{"formula": "CaAgGa4", "sg": "C2/m", "case": "(110) facet, film thickness 5.1 Å", "xc": "PBEsol", "work function [eV]": 3.69}
{"formula": "Pd3Cu3In2", "sg": "Pmmm", "case": "In-site Sn, site fraction 1/8", "xc": "r2SCAN+SOC", "remark": "doubtful: it includes the strain energy of another functional's geometry", "substitution energy [eV]": 0.30}
{"formula": "VNi2Ga", "sg": "I4/mmm", "xc": "PBEsol", "remark": "without LO-TO splitting", "top optical phonon [cm-1]": 235}
{"formula": "CeS2", "sg": "P4/nmm", "case": "(100) surface, 16.0 Å film", "xc": "r²SCAN", "surface energy [J/m2]": 0.28}
{"formula": "SrHfB2C2", "sg": "P-3m1", "case": "(11-20) facet, film thickness 7.4 Å", "xc": "r²SCAN", "mean distance to the nearest neighbour [Å]": 1.976, "distance between the film's outermost nuclei [Å]": 7.843, "shortest distance between two atoms [Å]": 1.605}
{"formula": "Mg3Y3AgZn2", "sg": "P-62m", "case": "(10-10) facet, film thickness 12.9 Å", "xc": "r²SCAN", "density of states within about 0.2 eV of the Fermi level [states/eV per atom]": 0.950}
{"formula": "Zr6Sn2Ge", "sg": "P-62m", "xc": "PBEsol", "volume [Å³/atom]": 21.5}
{"formula": "ordered AlAs0.125P0.375Sb0.5", "sg": "C2", "xc": "PBEsol", "hole mass (harmonic mean over directions) [m_e]": 0.273, "energy of mixing from Al2AsSb and Al2PSb in the I-42d structure [meV/atom]": 1.329}